DFT results

At the r2SCAN+U level, monoclinic BaCoO6Se2 in C2/c shows a largest on-site spin moment (sphere-integrated) of 2.53 μ_B and a total energy of the lowest non-AM ordering minus that of the lowest AM ordering of -4.8 meV per magnetic atom.

According to r2SCAN+U, triclinic CoCr3O24P6Te2 in P1 has an E_f of -2.1 eV per atom.

At the r²SCAN level, tetragonal Cu8Zn in I4/mmm shows a Re ε_r at 633 nm wavelength of -12 and an Im(ε) at 633 nm of 4.9.

According to r2SCAN+rVV10, Ca6PdBi2 in P-62m has a 4d-projected electron count per Pd site in the occupied bands of 9.7, a DOS-weighted average of E − E_F over occupied Pd 4d states of -2.78 eV, a 6s-projected electron count per Bi site in the occupied bands of 1.9, a DOS-weighted average of E − E_F over occupied Bi 6s states of -10.93 eV, a 6p-projected electron count per Bi site in the occupied bands of 4.9 and a DOS-weighted average of E − E_F over occupied Bi 6p states of -2.43 eV.

At the r²SCAN level, tetragonal AlO4Sr2 in I4/mmm shows a plasma frequency of 1.34 eV, an rms band velocity at the Fermi level of 1.89 ×10⁵ m/s, an interconnect figure of merit ρλ of 55.2 ×10⁻¹⁶ Ω m², a lowest free-carrier plasma energy of 1.15 eV, a highest plasma frequency ω_p in any direction of 1.43 eV and a resistivity scaling figure of merit ρλ for the best axis of 49.8 ×10⁻¹⁶ Ω m².

At the r2SCAN+rVV10 level, C2H4Li2N2O6S in P21/c shows an electron effective mass m_e* at 9° from a of 4.2 m0, a m_e*[010] of 4.7 m0 and an effective mass of electrons at an angle of 9° to the normal of the ab plane of 6.4 m0.

At the r²SCAN level, tetragonal CoH5Na2 in P4/mmm shows an energy separation between the two highest valence bands of 0.00 eV.

According to r²SCAN, TiFe12 in I4/mmm has an E_f of 0.1 eV per atom.

According to r²SCAN, petedunnite (CaO6Si2Zn) has a C44 of 73.5 GPa, a C55 of 51.2 GPa, a C66 of 56.9 GPa, a C15 of 24.7 GPa, a C25 of 16.5 GPa and a C35 of 21.3 GPa.

At the HSE level, monoclinic InMnNa2S4 in P2/m shows a calculated spin-resolved band gap (one channel) of 2.44 eV.

At the r²SCAN level, monoclinic AlCo2Y2 in C2/c shows an electric field gradient (EFG) V_zz at yttrium nuclei of 7.18 ×10²¹ V/m², an EFG asymmetry parameter η at the Y site of 0.75, an electric field gradient (EFG) V_zz at cobalt nuclei of 0.93 ×10²¹ V/m², an EFG asymmetry parameter η at the Co site of 0.74, a size of the Co NMR quadrupolar coupling C_Q of 9.49 MHz and a position of the highest-frequency peak in the cobalt NQR spectrum of 1.92 MHz.

At the r2SCAN+rVV10 level, trigonal Cl6InPbTl in P312 shows a conduction-band effective mass of 0.92 m0.

At the r²SCAN level, monoclinic Ga13Zn3 in Cm shows a zinc 3d density of states at the Fermi energy per eV per zinc atom of 0.011, a gallium 4s density of states at the Fermi energy per eV per gallium atom of 0.093 and a gallium 4p density of states at the Fermi energy per eV per gallium atom of 0.32.

At the r2SCAN+rVV10 level, C11H15N3O5 in P-1 shows a ratio of bulk modulus to shear modulus of 2.76, a longitudinal acoustic velocity of 3.97 km/s, a v_t of 1.96 km/s, a Debye sound velocity v_D of 2.20 km/s, a Θ_D of 319 K and a minimum lattice thermal conductivity κ_min of 1.0 W/(m K).

At the r²SCAN level, orthorhombic As2CdF12O4S2 in Fdd2 shows an electric field gradient (EFG) V_zz at cadmium nuclei of 3.83 ×10²¹ V/m², an EFG asymmetry parameter η at the Cd site of 0.78, an electric field gradient (EFG) V_zz at arsenic nuclei of 4.22 ×10²¹ V/m², an EFG asymmetry parameter η at the As site of 0.77, a size of the As NMR quadrupolar coupling C_Q of 31.8 MHz and a position of the highest-frequency peak in the arsenic NQR spectrum of 17.4 MHz.

According to r2SCAN+U+rVV10, orthorhombic CrFO in Pmmn has a conduction-band effective mass of 1.70 m0.